{"compound": "cubic C3 Hf4 N1", "space_group": "#221", "system": "Va_Hf^{0} defect (next to 6 C), 32-atom simulation cell", "method": "r2SCAN", "average outward movement of the atoms coordinating the defect site [Å]": 0.075, "greatest distance moved by any host atom [Å]": 0.075}
{"compound": "Ge2SiN4", "space_group": "Pm", "method": "PBEsol", "unit cell dimension a [Å]": 7.907, "b lattice parameter [Å]": 3.024, "cell length c [Å]": 7.913}
{"compound": "cubic Ba1 Cu1 H6 In1(1 1 0) surface", "space_group": "#216", "system": "8.1 Å thick film", "method": "PBEsol", "surface energy per unit area [J m-2]": 0.71}
{"compound": "Sb2 Te3", "system": "isolated sheet, in-plane strain εxx = εyy = -0.5%", "method": "PW91", "VBM depth below vacuum [eV]": 4.67}
{"compound": "monoclinic Lu1 Nb1 S6", "space_group": "#6", "system": "isolated sheet, 1 layer thick", "method": "HSE06", "theoretical E_gap [eV]": 0.00}
{"compound": "MgCdSn2O6", "space_group": "R3", "system": "N substituting for O (4-fold site), 16.7% N", "method": "PBEsol", "remark": "doubtful", "maximum local spin moment [μ_B]": 0.511}
{"compound": "trigonal ordered GaSe0.75S0.25", "space_group": "#156", "system": "Va_S^{0} defect, supercell size: 32 atoms, reference: pure elements", "method": "revPBE+D3(BJ)", "remark": "doubtful: it includes the strain energy of another functional's geometry", "formation energy [eV]": 3.50}
{"compound": "trigonal Ge1 Pd1 Ti1", "space_group": "#157", "system": "Va_Ge^{0} defect (next to 6 Pd and 3 Ti), supercell size: 27 atoms, reference: pure elements", "method": "PET-OMat-S (machine-learned potential)", "formation energy [eV]": 1.25}
{"compound": "InAl2P3", "space_group": "Cmc21", "method": "PBE+D3(BJ)", "remark": "doubtful: it includes the strain energy of another functional's geometry", "formation enthalpy [eV/atom]": -0.44}
{"compound": "CdHgZn2S4", "space_group": "Pm", "method": "revTPSS", "remark": "doubtful: it includes the strain energy of another functional's geometry", "formation enthalpy [eV/atom]": -0.49}
{"compound": "orthorhombic B4 Ru1 Zn1", "space_group": "#25", "system": "Va_Ru^{0} defect, 24-atom simulation cell", "method": "LDA", "DOS near EF (about ±0.4 eV) [states/eV per atom]": 0.356}
{"compound": "trigonal Ge1 Si3 Sn2(11-20) surface", "space_group": "#156", "system": "8.4 Å slab, dangling bonds saturated with H", "method": "HSE06", "CBM depth below vacuum [eV]": 3.25}
{"compound": "monoclinic ordered GaTe0.75S0.25", "space_group": "#8", "method": "MACE-MPA-0+D3(BJ) (machine-learned potential)", "formation enthalpy [eV/atom]": -0.41}
{"compound": "cubic O1 Zn1(1 1 0) surface", "space_group": "#216", "system": "11.3 Å thick film", "method": "LDA", "CBM depth below vacuum [eV]": 5.22, "experiment": "O1 Zn1 (P63mc): electron affinity 4.2 eV (approximate)"}
{"compound": "Nb1 S2 Te2 W1", "system": "isolated sheet", "method": "PBE", "remark": "doubtful", "DOS near EF (about ±0.4 eV) [states/eV per atom]": 0.498}
{"compound": "vacancy-ordered double perovskite Rb2PtCl6", "space_group": "#225", "system": "Va_Rb^{0} defect, 36-atom simulation cell", "method": "PBEsol", "maximum local spin moment [μ_B]": 0.099}